First-principles data

Compound; System; Method; Remark; BE(O 1s) relative to E_vac of the surface prior to adsorption (single-line experimental calibration) [eV]; Binding energy offset of the oxygen 1s photoemission peak from the substrate's own peak [eV]
α-cristobalite SiO2(101) with 4.9 single silanols per nm²; "surface O atom (bonded to Si, and to Hf of the adsorbate; 0.3 Å below the adsorbate-free surface's top heavy atom) beside the adsorbed product of the step O-Hf(NEtMe)3* + H2O → O-Hf(NEtMe)2(OH)* + HNEtMe (earlier: Hf(NEtMe)4 binds at O-H and loses NEtMe as HNEtMe), coverage 0.61 per nm²"; PBEsol ΔSCF on r2SCAN+rVV10 geometries; "its lab check passed, but had no case like this; the product may have lower forms"; 536.43; -1.51